Simulation summary

At the ωB97M-V//ωB97X-D3(BJ) level, the gas-phase DEA reaction MoH(CO) + e⁻ → Mo(CO) + H⁻ (remark: not checked against measurements) shows a thermochemical onset at 0 K of 2.17 eV. At the ωB97M-V//ωB97X-D3(BJ) level, the AlH2(PH3)⁺ + H + 2e⁻ channel in electron ionization of gaseous AlH3(PH3) (remark: not checked against measurements) shows a thermochemical onset at 0 K of 9.46 eV.